RPBE on r²SCAN geometries predicts that Cu_Ru in a-Ru<sub>80</sub>P<sub>20</sub> (avg. over sites) (remark: not checked against measurements; a learned potential made the glass; sites were chosen for an easy hop of the host's atom) has an E<sub>bind</sub> to an adjacent Ru vacancy (> 0 for attraction) of 0.14 eV and a ΔE‡ for the hop into a neighboring Ru vacancy of 0.50 eV. RPBE on r²SCAN geometries predicts that Rh_Ru in a-Ru<sub>50</sub>Zr<sub>50</sub> (avg. over sites) (remark: not checked against measurements; a learned potential made the glass; sites were chosen for an easy hop of the host's atom) has an E<sub>bind</sub> to an adjacent Ru vacancy (> 0 for attraction) of 0.00 eV and a ΔE‡ for the hop into a neighboring Ru vacancy of 0.86 eV.